First-principles data

Ag3PSe4 (space group No. 31), temperature: 300, carriers: electrons, doping: 19; DFT-r2SCAN; electron drift mobility along the second-best axis at T = 300 K from AMSET 209 cm2/V·s; fraction of electron scattering due to polar phonons in the pure crystal at 300 K 96 %; polar optical phonon scattering rate of electrons in the pure crystal at 300 K 41.9 per ps; μe (n = 10¹⁹ cm⁻³, 300 K, AMSET) 298 cm2/V·s; σ (AMSET, ne = 10¹⁹ cm⁻³, T = 300 K) 477 S/cm; n-type PF_max at 300 K (AMSET, best axis) 8.4 μW/(cm K²)
ZrSnO4 (space group No. 65), temperature: 300, carriers: electrons, doping: 19; DFT-r2SCAN; electron drift mobility along the second-best axis at T = 300 K from AMSET 153 cm2/V·s; fraction of electron scattering due to polar phonons in the pure crystal at 300 K 97 %; polar optical phonon scattering rate of electrons in the pure crystal at 300 K 28.2 per ps; μe (n = 10¹⁹ cm⁻³, 300 K, AMSET) 124 cm2/V·s; σ (AMSET, ne = 10¹⁹ cm⁻³, T = 300 K) 199 S/cm; n-type PF_max at 300 K (AMSET, best axis) 4.6 μW/(cm K²)